Relaxed structures from a DFT study of these cases:
- N on Si's site with added H near the interface of HfO2 on Si(001)
- N on Si's site near the interface of HfO2 on Si(001)

They can include metastable forms and reference structures, such as a clean host or a free molecule. Learned potentials proposed many of the starting structures, and made any amorphous part.

A periodic cell (H4Hf39NO90Si103, charge +1), relaxed in HSE06:
237
Lattice="10.8885 0 0 0 10.8885 0 -0.3885 -0.5417 31.6355" pbc="T T T"
O 1.396 9.422 0.195
O 6.556 9.677 0.16
O 1.174 4.168 0.384
Si 0.196 10.516 0.415
Si 7.66 8.457 0.456
Si 2.404 3.11 0.605
Si 5.481 10.854 0.586
Si 10.863 5.238 0.685
Si 7.507 3.229 0.845
Si 5.879 4.996 0.761
Si 2.463 8.319 0.76
Si 1.24 1.354 1.733
Si 9.373 9.526 1.737
Si 6.711 6.842 1.946
Si 6.617 1.43 2.019
Si 4.012 4.139 1.961
Si 9.317 4.113 2.039
Si 1.178 6.807 1.972
Si 3.971 9.626 1.967
Si 8.081 0.019 3.19
Si 10.746 2.65 3.197
Si 10.669 8.197 3.22
Si 2.579 0.127 3.267
Si 2.612 5.49 3.281
Si 5.298 8.177 3.272
Si 5.235 2.735 3.381
Si 8.017 5.52 3.408
Si 1.15 9.6 4.538
Si 9.382 1.363 4.603
Si 1.244 4.048 4.551
Si 6.684 9.566 4.564
Si 6.574 4.13 4.724
Si 3.93 6.836 4.652
Si 9.395 6.904 4.692
Si 3.885 1.441 4.758
Si 10.739 5.367 5.911
Si 2.567 8.253 5.898
Si 5.305 -0.001 5.957
Si 10.718 0.019 5.968
Si 8.006 2.721 5.96
Si 7.985 8.222 5.991
Si 2.535 2.84 6.111
Si 5.174 5.473 6.119
Si 0.976 7.017 7.067
Si 1.193 1.362 7.32
Si 6.633 1.375 7.324
Si 9.385 4.065 7.312
Si 6.651 6.827 7.322
Si 3.937 9.524 7.311
Si 9.336 9.579 7.321
Si 3.757 4.244 7.66
Si 2.581 0.002 8.637
Si 8.023 5.439 8.63
Si 7.984 0.016 8.712
Si 5.268 2.726 8.703
Si -0.044 2.807 8.665
Si 5.177 8.04 8.66
Si 10.68 8.187 8.691
N 2.817 5.174 8.952
Si 1.522 4.211 9.885
Si 3.785 6.462 9.881
Si 3.936 1.304 10.035
Si 9.446 1.398 10.012
Si 6.705 4.064 9.998
Si 9.385 6.741 10.022
Si 6.583 9.436 10.019
Si 1.257 9.499 9.981
Si -0.099 -0.016 11.323
Si 8.071 2.736 11.347
Si -0.019 5.418 11.299
Si 5.302 5.363 11.344
Si 2.571 8.021 11.257
Si 7.967 8.072 11.347
Si 5.261 -0.073 11.384
Si 2.595 2.691 11.365
Si 6.616 1.409 12.608
Si 9.37 9.489 12.557
Si 1.226 1.324 12.75
Si 3.979 4.002 12.724
Si 9.47 4.051 12.713
Si 1.262 6.766 12.721
Si 3.904 9.391 12.704
Si 6.633 6.709 12.762
Si 8.007 0.024 13.79
Si 10.697 8.141 13.927
Si 2.569 -0.083 14.108
Si -0.091 2.707 14.136
Si 5.306 2.663 14.116
Si 8.047 5.346 14.121
Si 2.67 5.389 14.064
Si 5.237 8.047 14.109
Si 6.689 9.569 15.117
Si 9.264 1.304 15.265
Si 9.476 6.752 15.364
Si 1.135 9.405 15.383
Si 3.976 1.256 15.505
Si 1.334 4.072 15.481
Si 6.639 4.008 15.551
Si 3.939 6.693 15.601
Si 8.118 8.321 16.399
Si 10.339 10.577 16.524
Si 1.994 7.594 16.602
Si 5.557 -0.041 16.713
Si 7.698 2.269 16.739
Si 0.342 5.844 16.67
Si 2.927 2.922 16.84
Si 5.165 5.173 17.055
O 9.189 9.463 17.156
O 6.642 1.091 17.258
O 6.987 7.642 17.302
O 4.062 3.971 17.48
H 8.388 2.798 17.938
O 5.003 9.885 17.935
O 10.594 0.396 17.985
H 2.185 8.027 18.004
O 2.355 2.287 18.23
O -0.033 5.4 18.173
O 5.735 5.726 18.485
Hf 5.972 7.979 19.008
Hf 9.228 10.207 19.272
Hf 1 1.377 19.424
O 7.716 8.96 19.388
O 3.901 7.868 19.548
O 1.668 10.274 19.514
Hf 3.672 9.977 19.686
O 10.576 2.816 19.752
O 8.58 6.13 19.837
O 8.079 0.862 19.857
O 4.326 1.037 19.93
Hf 10.111 4.836 19.924
O 5.965 2.989 20.025
Hf 3.942 3.145 20.21
O 10.102 8.727 20.283
Hf 6.822 4.932 20.428
O 2.475 4.537 20.467
O 8.503 3.754 20.611
O 5.479 9.697 20.597
O 10.485 0.359 20.742
O 6.513 7.099 20.708
Hf 6.245 0.858 20.759
O 2.085 1.957 21.035
O 4.805 5.034 21.032
Hf 3.323 6.59 21.112
Hf 8.374 7.824 21.148
Hf 9.203 1.99 21.339
Hf 0.842 9.555 21.448
O 0.325 5.255 21.513
O 1.502 7.623 21.56
O 2.93 10.056 21.61
O 7.59 9.882 21.882
O 7.313 1.909 22.155
O 4.036 2.859 22.231
Hf 1.639 3.788 22.257
O 4.407 7.643 22.296
O 9.118 6.337 22.409
O -0.239 2.793 22.531
O 6.888 4.935 22.472
O 5.235 0.45 22.625
Hf 3.19 0.853 22.715
Hf 5.679 9.085 22.732
O 10.159 8.717 22.826
O 3.022 5.409 22.914
Hf 0.137 6.742 22.979
Hf 5.011 4.508 23.207
O 7.396 7.948 23.23
O 1.052 -0.286 23.252
O 9.21 0.741 23.389
O 2.016 2.231 23.646
Hf 8.598 9.732 23.698
O 0.839 5.018 24.035
Hf 7.812 5.995 24.006
Hf 0.192 1.454 24.066
Hf 6.772 1.479 24.066
O 1.612 7.692 24.33
O 6.011 3.241 24.367
O 6.638 10.344 24.433
O 3.291 -0.275 24.461
O 5.707 5.972 24.501
O 4.955 8.556 24.732
O 9.906 6.63 24.825
Hf 2.594 5.948 24.922
O 3.654 4.203 25.076
O 8.518 4.403 25.201
Hf 1.633 9.559 25.206
O 0.215 2.829 25.525
O 5.101 1.341 25.569
Hf 10.478 4.77 25.748
O 8.832 9.586 25.689
O 0.723 0.384 25.774
O 7.965 1.495 25.755
O 7.62 7.013 25.848
Hf 4.804 10.261 25.834
Hf 5.642 7.227 26.093
Hf 4.333 2.965 26.42
O 1.382 5.591 26.515
O 3.623 6.778 26.485
Hf 9.392 7.748 26.549
O 0.323 8.701 26.703
O 3.062 9.427 26.71
Hf 7.757 3.278 26.835
O 5.89 4.161 26.903
O 6.195 9.171 27.031
Hf 7.998 -0.131 27.284
Hf 0.453 1.803 27.342
O 9.742 3.362 27.343
O 2.469 2.668 27.353
O 9.885 5.966 27.501
O 4.464 0.31 27.924
O 9.812 0.458 27.856
O 7.105 1.702 28.018
Hf 2.25 6.579 28.079
O 6.035 6.729 28.139
O 8.887 8.867 28.206
O 1.414 0.176 28.53
O 7.792 4.331 28.724
O 3.622 5.262 28.714
Hf -0.103 9.691 28.684
Hf 3.073 9.867 28.652
O 4.696 2.933 28.782
Hf 5.804 4.865 28.888
O 1.634 8.391 28.939
Hf 10.033 4.589 29.016
O 6.949 -0.449 29.143
O 0.484 2.935 29.089
Hf 2.456 3.582 29.176
O 1.15 5.31 29.185
Hf 6.383 8.489 29.157
Hf 5.619 1.138 29.262
O 4.446 8.637 29.397
O 10.235 10.228 30.532
O 7.46 7.446 30.56
O 2.72 2.452 30.792
O 5.411 4.844 30.832
O 4.676 0.223 30.859
O 9.763 5.079 30.933
H 7.39 2.311 31.034
H 2.766 7.1 31.266

A periodic cell (H4Hf39NO90Si103, net moment 1 μB), relaxed in HSE06:
237
Lattice="10.8885 0 0 0 10.8885 0 -0.3885 -0.5417 31.6355" pbc="T T T"
O 6.588 9.657 0.076
O 1.452 9.438 0.182
O 1.254 4.193 0.325
Si 7.715 8.452 0.436
Si 0.242 10.519 0.428
Si 2.454 3.105 0.593
Si 5.523 10.837 0.565
Si 0.04 5.236 0.676
Si 7.549 3.235 0.83
Si 5.929 5.012 0.769
Si 2.509 8.325 0.754
Si 1.289 1.358 1.738
Si 9.423 9.516 1.745
Si 4.055 4.149 1.944
Si 6.8 6.846 1.946
Si 6.667 1.419 1.989
Si 9.388 4.096 2.007
Si 1.229 6.811 1.968
Si 4.026 9.628 1.956
Si 8.133 0.025 3.183
Si 10.792 2.648 3.203
Si 10.727 8.19 3.24
Si 2.624 0.113 3.273
Si 5.288 2.74 3.348
Si 2.665 5.496 3.28
Si 5.375 8.197 3.25
Si 8.156 5.54 3.389
Si 9.437 1.346 4.614
Si 1.268 4.067 4.551
Si 6.693 4.13 4.633
Si 4.001 6.873 4.616
Si 1.234 9.563 4.569
Si 6.756 9.572 4.567
Si 3.933 1.46 4.735
Si 9.536 6.854 4.751
Si 5.358 0.034 5.931
Si 8.06 2.736 5.944
Si 2.608 8.195 5.944
Si 10.781 -0.003 5.972
Si 0.048 5.426 6.042
Si 5.322 5.496 5.981
Si 8.087 8.218 5.969
Si 2.574 2.868 6.082
Si 1.225 1.386 7.319
Si 6.643 1.421 7.318
Si 9.438 4.088 7.288
Si 6.712 6.854 7.287
Si 3.982 9.56 7.26
Si 1.577 6.663 7.443
Si 9.461 9.497 7.352
Si 3.811 4.428 7.457
N 2.922 5.779 8.324
Si 2.592 -0.005 8.617
Si 8.05 5.446 8.61
Si 5.279 8.148 8.611
Si 7.995 -0.031 8.67
Si 10.703 2.678 8.663
Si 5.205 2.824 8.665
Si -0.028 8.044 8.668
Si 3.803 6.647 9.677
Si 3.901 1.349 10
Si 9.348 1.331 10.017
Si 6.685 4.094 9.965
Si 9.396 6.755 10.014
Si 1.235 9.516 9.976
Si 6.602 9.484 10.008
Si 1.074 3.922 10.158
Si 5.191 5.381 11.219
Si 2.553 8.035 11.214
Si 10.747 -0.029 11.32
Si 8.006 2.733 11.333
Si 7.943 8.073 11.324
Si 5.223 -0.046 11.35
Si 2.526 2.623 11.415
Si 10.687 5.385 11.427
Si 6.569 1.408 12.606
Si 9.339 9.472 12.561
Si 3.921 4.017 12.674
Si 1.237 6.749 12.681
Si 6.541 6.704 12.694
Si 3.864 9.401 12.683
Si 1.169 1.273 12.791
Si 9.33 4.028 12.793
Si 7.97 0.019 13.781
Si 10.677 8.122 13.915
Si 2.627 5.385 14.047
Si 2.523 -0.117 14.131
Si -0.149 2.691 14.144
Si 5.245 2.677 14.089
Si 7.916 5.348 14.137
Si 5.193 8.052 14.084
Si 6.651 9.561 15.109
Si 9.219 1.288 15.275
Si 9.42 6.739 15.336
Si 1.094 9.376 15.402
Si 3.933 1.259 15.495
Si 1.289 4.063 15.465
Si 6.555 4 15.568
Si 3.893 6.687 15.587
Si 8.086 8.318 16.391
Si 10.3 10.565 16.529
Si 1.944 7.561 16.61
Si 5.519 -0.042 16.703
Si 7.648 2.265 16.734
Si 0.282 5.823 16.652
Si 2.879 2.921 16.833
Si 5.102 5.169 17.065
O 9.151 9.454 17.167
O 6.602 1.082 17.267
O 6.962 7.637 17.305
O 3.993 3.977 17.513
H 8.336 2.802 17.933
O 4.969 9.882 17.933
O 10.561 0.385 17.993
H 2.14 7.965 18.019
O 2.3 2.273 18.215
O -0.089 5.38 18.16
O 5.686 5.732 18.49
Hf 5.942 7.982 18.998
Hf 9.196 10.205 19.277
Hf 0.968 1.374 19.424
O 7.683 8.961 19.393
O 1.644 10.276 19.521
O 3.875 7.881 19.555
Hf 3.651 9.988 19.686
O 10.547 2.817 19.761
O 8.551 6.132 19.845
O 8.054 0.867 19.863
O 4.301 1.05 19.926
Hf 10.083 4.837 19.925
O 5.94 2.997 20.031
Hf 3.913 3.158 20.206
O 10.071 8.731 20.296
Hf 6.796 4.939 20.429
O 2.452 4.552 20.469
O 8.476 3.757 20.616
O 5.455 9.714 20.602
O 6.481 7.103 20.704
O 10.459 0.36 20.75
Hf 6.218 0.874 20.761
O 2.062 1.97 21.03
O 4.783 5.044 21.038
Hf 3.308 6.605 21.117
Hf 8.339 7.828 21.15
Hf 9.183 1.993 21.345
O 0.301 5.264 21.514
Hf 0.822 9.565 21.454
O 1.485 7.632 21.562
O 2.911 10.068 21.612
O 7.572 9.887 21.885
O 7.293 1.917 22.162
O 4.012 2.873 22.23
Hf 1.619 3.801 22.258
O 4.388 7.659 22.305
O 9.102 6.353 22.415
O -0.259 2.805 22.535
O 6.869 4.948 22.474
O 5.214 0.464 22.627
Hf 3.167 0.863 22.718
Hf 5.659 9.104 22.741
O 10.155 8.733 22.843
O 3.006 5.423 22.917
Hf 0.122 6.753 22.982
Hf 4.992 4.523 23.211
O 7.376 7.957 23.231
O 1.046 -0.265 23.252
O 9.197 0.749 23.389
O 1.998 2.247 23.646
Hf 8.584 9.74 23.7
O 0.829 5.033 24.038
Hf 7.798 6.005 24.013
Hf 0.176 1.469 24.071
Hf 6.759 1.491 24.075
O 1.607 7.708 24.33
O 5.985 3.25 24.367
O 6.625 10.357 24.43
O 3.285 -0.258 24.468
O 5.697 5.986 24.508
O 4.946 8.57 24.744
O 9.899 6.643 24.829
Hf 2.587 5.968 24.927
O 3.644 4.221 25.082
O 8.514 4.414 25.202
Hf 1.626 9.572 25.215
O 0.213 2.845 25.527
O 5.101 1.353 25.587
O 8.82 9.599 25.689
O 0.714 0.398 25.775
O 7.961 1.512 25.753
Hf 10.474 4.787 25.754
O 7.616 7.027 25.849
Hf 4.794 10.275 25.851
Hf 5.642 7.245 26.108
Hf 4.34 2.989 26.427
O 1.378 5.614 26.518
O 3.623 6.792 26.49
Hf 9.39 7.764 26.555
O 0.318 8.716 26.696
O 3.054 9.447 26.721
Hf 7.761 3.292 26.847
O 5.9 4.184 26.9
O 6.19 9.186 27.039
Hf 7.996 -0.121 27.292
Hf 0.455 1.818 27.348
O 9.747 3.377 27.345
O 2.473 2.686 27.358
O 9.88 5.983 27.503
O 4.464 0.319 27.935
O 9.81 0.476 27.86
O 7.109 1.714 28.02
Hf 2.259 6.595 28.09
O 6.042 6.75 28.152
O 8.889 8.888 28.206
O 1.413 0.193 28.528
O 7.799 4.344 28.726
O 3.628 5.272 28.723
Hf -0.104 9.708 28.696
Hf 3.075 9.882 28.672
O 4.707 2.95 28.769
Hf 5.81 4.884 28.897
O 1.627 8.406 28.934
Hf 10.038 4.605 29.024
O 6.951 -0.434 29.142
O 0.486 2.946 29.091
Hf 2.458 3.59 29.187
O 1.153 5.323 29.178
Hf 6.384 8.504 29.196
Hf 5.621 1.156 29.27
O 4.431 8.623 29.386
O 7.515 7.439 30.536
O 10.261 10.228 30.544
O 4.689 0.206 30.841
O 2.759 2.423 30.768
O 5.446 4.864 30.835
O 9.8 5.091 30.935
H 7.397 2.323 31.006
H 2.805 7.115 31.248

A periodic cell (H4Hf39NO90Si103, charge -1), relaxed in HSE06:
237
Lattice="10.8885 0 0 0 10.8885 0 -0.3885 -0.5417 31.6355" pbc="T T T"
O 1.294 9.398 0.196
O 1.134 4.179 0.316
Si 7.584 8.422 0.423
Si 0.13 10.533 0.426
Si 5.315 10.746 0.464
Si 2.361 3.125 0.584
Si 10.826 5.238 0.684
Si 7.404 3.222 0.799
Si 5.79 5.006 0.751
Si 2.356 8.288 0.765
Si 1.193 1.376 1.713
Si 9.281 9.527 1.702
Si 6.483 1.377 1.887
Si 6.625 6.837 1.927
Si 3.935 4.148 1.97
Si 9.249 4.095 1.988
Si 1.102 6.788 2.008
Si 3.878 9.584 1.957
Si 7.972 0.018 3.133
Si 2.504 0.126 3.241
Si 10.695 2.668 3.188
Si 10.574 8.201 3.212
Si 5.17 2.7 3.336
Si 2.55 5.483 3.319
Si 5.219 8.158 3.274
Si 7.952 5.519 3.361
Si 1.108 9.587 4.51
Si 6.617 9.554 4.543
Si 9.309 1.357 4.553
Si 1.15 4.079 4.598
Si 3.828 1.422 4.736
Si 6.522 4.107 4.678
Si 9.333 6.848 4.667
Si 3.844 6.855 4.689
Si 5.248 -0.017 5.948
Si 10.649 0.003 5.923
Si 7.979 2.733 5.938
Si 2.398 8.21 5.922
Si 10.752 5.519 5.957
Si 7.94 8.207 5.953
Si 2.491 2.831 6.101
Si 5.118 5.442 6.101
Si 1.15 1.328 7.29
Si 6.618 1.351 7.294
Si 9.403 4.09 7.254
Si 6.621 6.795 7.293
Si 3.868 9.469 7.254
Si 9.309 9.539 7.309
Si 1.264 6.773 7.368
Si 3.761 4.173 7.675
Si 2.547 -0.042 8.612
Si -0.062 2.799 8.636
Si 8.02 5.418 8.606
Si 5.126 7.998 8.624
Si 10.699 8.137 8.563
Si 7.961 -0.013 8.668
Si 5.267 2.681 8.688
N 2.971 4.948 9.111
Si 1.535 4.141 9.896
Si 3.779 6.404 9.87
Si 1.2 9.446 9.936
Si 3.914 1.265 10.007
Si 9.43 1.374 9.975
Si 6.695 4.043 9.976
Si 9.404 6.752 9.963
Si 6.557 9.399 9.975
Si 2.553 7.986 11.209
Si -0.108 -0.041 11.291
Si 8.065 2.713 11.323
Si 5.306 5.341 11.338
Si -0.019 5.398 11.252
Si 7.963 8.043 11.304
Si 5.248 -0.108 11.354
Si 2.586 2.633 11.373
Si 9.358 9.466 12.526
Si 6.606 1.381 12.584
Si 1.219 1.276 12.747
Si 3.976 3.971 12.708
Si 9.476 4.034 12.682
Si 1.256 6.74 12.693
Si 6.645 6.684 12.743
Si 3.89 9.353 12.673
Si 8.004 0.001 13.771
Si 10.696 8.123 13.901
Si 2.667 5.366 14.047
Si 2.57 -0.12 14.101
Si 5.305 2.641 14.105
Si -0.087 2.686 14.117
Si 8.06 5.328 14.105
Si 5.241 8.025 14.085
Si 6.69 9.548 15.108
Si 9.269 1.282 15.247
Si 9.488 6.736 15.354
Si 1.134 9.377 15.376
Si 3.978 1.232 15.502
Si 6.646 3.99 15.537
Si 1.337 4.053 15.475
Si 3.944 6.67 15.583
Si 8.135 8.312 16.389
Si 10.349 10.567 16.52
Si 2.004 7.572 16.595
Si 5.57 -0.054 16.709
Si 7.707 2.253 16.72
Si 0.35 5.828 16.667
Si 2.94 2.912 16.835
Si 5.177 5.161 17.048
O 9.194 9.46 17.167
O 6.656 1.075 17.262
O 7.019 7.635 17.315
O 4.077 3.957 17.495
H 8.401 2.78 17.921
O 10.61 0.39 17.989
H 2.199 8.008 17.997
O 5.031 9.877 17.954
O 2.366 2.293 18.239
O -0.025 5.401 18.182
O 5.745 5.723 18.486
Hf 5.989 7.984 18.994
Hf 9.237 10.219 19.276
Hf 1.012 1.387 19.424
O 7.722 8.974 19.4
O 1.694 10.293 19.532
O 3.924 7.889 19.566
Hf 3.701 9.998 19.698
O 10.591 2.829 19.764
O 8.095 0.878 19.877
O 4.348 1.06 19.936
Hf 10.134 4.849 19.937
O 8.601 6.141 19.859
O 5.981 3.005 20.056
Hf 3.952 3.166 20.208
O 10.109 8.75 20.305
Hf 6.841 4.948 20.438
O 2.495 4.565 20.476
O 8.522 3.767 20.628
O 5.496 9.73 20.629
O 10.501 0.375 20.749
O 6.526 7.107 20.703
Hf 6.262 0.886 20.78
O 2.099 1.979 21.039
O 4.825 5.06 21.045
Hf 3.353 6.624 21.13
Hf 8.376 7.844 21.157
Hf 9.227 2.004 21.357
O 0.347 5.281 21.529
Hf 0.865 9.587 21.466
O 1.528 7.652 21.572
O 2.957 10.076 21.624
O 7.618 9.904 21.894
O 7.339 1.926 22.188
O 4.035 2.898 22.237
Hf 1.67 3.818 22.27
O 4.439 7.67 22.321
O 9.148 6.373 22.427
O -0.213 2.823 22.54
O 6.91 4.954 22.49
O 5.245 0.487 22.646
Hf 3.195 0.873 22.734
Hf 5.701 9.128 22.761
O 3.042 5.448 22.928
O 10.205 8.755 22.857
Hf 0.169 6.777 22.994
O 1.097 -0.22 23.245
Hf 5.023 4.547 23.218
O 7.416 7.969 23.23
O 9.252 0.761 23.398
O 2.043 2.273 23.666
Hf 8.626 9.761 23.712
Hf 7.848 6.02 24.022
Hf 0.219 1.494 24.083
Hf 6.781 1.497 24.098
O 0.871 5.059 24.059
O 1.646 7.743 24.344
O 5.971 3.248 24.387
O 6.68 10.366 24.424
O 3.317 -0.243 24.488
O 5.75 5.999 24.519
O 9.945 6.664 24.844
O 4.982 8.6 24.764
Hf 2.619 6.006 24.951
O 3.677 4.263 25.093
O 8.553 4.433 25.232
Hf 1.667 9.593 25.267
O 0.253 2.874 25.541
O 5.135 1.345 25.614
O 8.858 9.624 25.706
O 0.744 0.423 25.786
O 7.986 1.524 25.772
Hf 10.525 4.82 25.778
O 7.667 7.065 25.838
Hf 4.786 10.282 25.904
Hf 5.693 7.264 26.107
Hf 4.387 3.011 26.41
O 3.67 6.849 26.486
O 1.424 5.683 26.553
Hf 9.431 7.79 26.573
O 0.355 8.738 26.719
O 3.056 9.517 26.787
Hf 7.817 3.292 26.874
O 5.953 4.174 26.915
O 6.226 9.196 27.059
Hf 8.026 -0.135 27.324
Hf 0.497 1.843 27.361
O 2.526 2.706 27.354
O 9.797 3.408 27.365
O 9.908 6.009 27.519
O 9.836 0.513 27.86
O 4.516 0.316 27.96
O 7.124 1.695 28.044
Hf 2.367 6.687 28.129
O 6.127 6.733 28.125
O 8.929 8.921 28.215
O 1.444 0.238 28.552
O 7.837 4.328 28.75
O 3.696 5.287 28.67
Hf -0.064 9.746 28.715
O 4.748 2.944 28.79
Hf 3.124 9.951 28.82
Hf 5.864 4.884 28.907
Hf 10.116 4.648 29.038
O 1.637 8.482 28.993
O 0.548 2.998 29.087
O 6.938 -0.457 29.195
Hf 2.518 3.635 29.175
O 1.229 5.385 29.19
O 4.34 8.42 29.221
Hf 6.323 8.48 29.2
Hf 5.657 1.161 29.298
O 7.433 7.393 30.53
O 10.22 10.291 30.528
O 4.409 -0.028 30.649
O 2.744 2.491 30.788
O 5.354 4.862 30.814
O 9.769 5.146 30.919
H 7.22 2.326 30.951
H 2.655 7.086 31.254
O 6.028 9.047 31.609

A periodic cell (H4Hf39NO90Si103, net moment 1 μB), relaxed in HSE06:
237
Lattice="10.8885 0 0 0 10.8885 0 -0.3885 -0.5417 31.6355" pbc="T T T"
O 6.497 9.591 0.032
O 1.363 9.368 0.203
O 1.163 4.117 0.358
Si 7.646 8.407 0.437
Si 0.186 10.487 0.432
Si 5.391 10.749 0.491
Si 2.405 3.075 0.601
Si 10.863 5.191 0.693
Si 7.463 3.199 0.813
Si 5.857 4.988 0.766
Si 2.422 8.252 0.759
Si 1.244 1.31 1.747
Si 9.349 9.489 1.732
Si 6.552 1.362 1.916
Si 3.988 4.125 1.958
Si 9.3 4.056 2.01
Si 1.152 6.756 1.996
Si 6.719 6.809 1.957
Si 3.945 9.55 1.953
Si 8.034 -0.008 3.146
Si 10.734 2.615 3.194
Si 10.643 8.154 3.238
Si 2.556 0.034 3.28
Si 5.216 2.684 3.331
Si 2.596 5.455 3.307
Si 5.292 8.141 3.273
Si 8.051 5.489 3.401
Si 9.361 1.31 4.578
Si 1.204 4.026 4.571
Si 1.166 9.484 4.598
Si 6.684 9.531 4.557
Si 3.878 1.385 4.715
Si 6.584 4.079 4.662
Si 3.918 6.818 4.662
Si 9.439 6.819 4.736
Si 5.299 -0.023 5.938
Si 7.999 2.693 5.931
Si 10.702 -0.04 5.95
Si -0.052 5.406 6.02
Si 2.521 8.104 6.019
Si 8.002 8.183 5.972
Si 2.527 2.782 6.058
Si 5.196 5.429 6.056
Si 1.166 1.339 7.295
Si 6.616 1.364 7.306
Si 9.376 4.057 7.268
Si 6.636 6.806 7.295
Si 3.916 9.506 7.273
Si 9.381 9.488 7.337
Si 3.73 4.238 7.54
Si 1.376 6.61 7.52
Si 2.554 -0.019 8.614
Si -0.106 2.775 8.632
Si 8.017 5.432 8.607
Si 5.184 8.07 8.626
Si 7.989 -0.019 8.664
Si 5.219 2.749 8.659
N 2.562 5.415 8.689
Si 10.77 8.077 8.66
Si 1.385 4.243 9.822
Si 3.725 6.577 9.813
Si 3.895 1.326 9.99
Si 9.393 1.389 9.985
Si 6.658 4.08 9.956
Si 9.359 6.765 10.004
Si 1.206 9.503 9.97
Si 6.566 9.461 9.99
Si -0.138 0.002 11.301
Si 5.227 -0.045 11.347
Si 2.555 2.753 11.283
Si 8.023 2.75 11.312
Si -0.085 5.426 11.292
Si 5.216 5.383 11.261
Si 2.543 8.069 11.252
Si 7.932 8.091 11.319
Si 9.34 9.5 12.539
Si 6.586 1.421 12.586
Si 1.194 1.371 12.697
Si 3.936 4.024 12.682
Si 9.415 4.063 12.697
Si 6.568 6.726 12.703
Si 1.235 6.775 12.69
Si 3.876 9.43 12.691
Si 7.981 0.039 13.773
Si 10.674 8.153 13.903
Si 2.64 5.407 14.043
Si 2.536 -0.036 14.077
Si -0.124 2.73 14.111
Si 5.269 2.687 14.081
Si 7.991 5.372 14.086
Si 5.207 8.072 14.083
Si 6.666 9.584 15.104
Si 9.244 1.319 15.25
Si 9.444 6.767 15.338
Si 1.109 9.432 15.354
Si 3.95 1.282 15.488
Si 6.601 4.03 15.525
Si 1.307 4.091 15.465
Si 3.913 6.713 15.579
Si 8.105 8.345 16.386
Si 10.322 10.599 16.516
Si 1.969 7.62 16.578
Si 5.537 -0.02 16.698
Si 7.671 2.294 16.71
Si 0.315 5.865 16.654
Si 2.908 2.946 16.828
Si 5.142 5.197 17.046
O 6.62 1.115 17.242
O 9.175 9.484 17.155
O 6.985 7.666 17.304
O 4.038 3.998 17.478
H 8.356 2.83 17.911
O 4.997 9.91 17.935
O 10.594 0.406 17.985
H 2.171 8.052 17.98
O 2.341 2.304 18.219
O -0.045 5.423 18.166
O 5.722 5.747 18.478
Hf 5.976 7.996 19.006
Hf 9.232 10.222 19.276
Hf 1.005 1.394 19.424
O 7.72 8.974 19.396
O 1.679 10.297 19.524
O 3.907 7.895 19.558
Hf 3.684 10.004 19.691
O 10.583 2.836 19.758
O 8.085 0.88 19.867
O 4.337 1.065 19.935
Hf 10.124 4.855 19.928
O 8.59 6.144 19.853
O 5.975 3.01 20.043
Hf 3.949 3.17 20.221
O 10.106 8.75 20.3
Hf 6.834 4.95 20.439
O 2.488 4.566 20.478
O 8.516 3.772 20.623
O 5.49 9.726 20.607
O 10.492 0.379 20.747
O 6.518 7.111 20.705
Hf 6.253 0.884 20.772
O 2.094 1.984 21.036
O 4.818 5.059 21.046
Hf 3.342 6.621 21.127
Hf 8.374 7.845 21.156
Hf 9.217 2.008 21.35
O 0.335 5.277 21.523
Hf 0.855 9.583 21.462
O 1.519 7.648 21.572
O 2.946 10.078 21.616
O 7.608 9.897 21.892
O 7.329 1.925 22.176
O 4.04 2.887 22.241
Hf 1.655 3.814 22.269
O 4.427 7.671 22.314
O 9.139 6.368 22.423
O -0.225 2.816 22.541
O 6.905 4.952 22.485
O 5.243 0.474 22.638
Hf 3.193 0.867 22.733
O 10.192 8.747 22.849
Hf 5.695 9.119 22.754
O 3.038 5.441 22.927
Hf 0.159 6.77 22.992
O 1.087 -0.238 23.249
Hf 5.023 4.537 23.219
O 7.41 7.964 23.234
O 9.235 0.757 23.4
O 2.033 2.262 23.658
Hf 8.617 9.752 23.713
Hf 7.84 6.013 24.021
Hf 0.21 1.481 24.08
Hf 6.784 1.493 24.089
O 0.864 5.047 24.052
O 1.638 7.728 24.346
O 5.993 3.249 24.383
O 6.667 10.36 24.431
O 3.315 -0.255 24.483
O 5.74 5.991 24.519
O 9.937 6.651 24.841
O 4.978 8.584 24.759
Hf 2.615 5.989 24.943
O 3.674 4.242 25.088
O 8.547 4.421 25.225
Hf 1.667 9.581 25.257
O 0.251 2.856 25.541
O 5.127 1.347 25.598
O 8.859 9.608 25.705
O 0.742 0.406 25.784
O 7.984 1.512 25.77
Hf 10.514 4.799 25.77
O 7.657 7.047 25.845
Hf 4.805 10.276 25.885
Hf 5.682 7.252 26.11
Hf 4.375 2.997 26.414
O 1.415 5.647 26.543
O 3.661 6.819 26.494
Hf 9.424 7.771 26.57
O 0.353 8.721 26.725
O 3.072 9.488 26.773
Hf 7.803 3.283 26.864
O 5.938 4.165 26.92
O 6.231 9.188 27.054
Hf 8.027 -0.138 27.317
Hf 0.492 1.822 27.36
O 2.519 2.69 27.362
O 9.786 3.383 27.362
O 9.908 5.988 27.517
O 4.515 0.313 27.95
O 9.841 0.486 27.869
O 7.127 1.692 28.04
Hf 2.329 6.635 28.116
O 6.114 6.725 28.135
O 8.92 8.896 28.218
O 1.448 0.208 28.55
O 7.832 4.322 28.747
O 3.679 5.271 28.7
Hf -0.058 9.718 28.705
O 4.743 2.937 28.807
Hf 3.133 9.915 28.775
Hf 5.855 4.874 28.91
Hf 10.093 4.615 29.033
O 1.66 8.442 28.979
O 0.536 2.966 29.094
O 6.959 -0.457 29.187
Hf 2.508 3.603 29.186
O 1.208 5.346 29.194
Hf 6.382 8.474 29.194
Hf 5.655 1.148 29.291
O 4.413 8.484 29.292
O 7.485 7.389 30.544
O 10.252 10.236 30.544
O 4.501 0.021 30.71
O 2.75 2.444 30.791
O 5.406 4.863 30.838
O 9.788 5.083 30.937
H 7.308 2.309 30.977
H 2.713 7.043 31.25
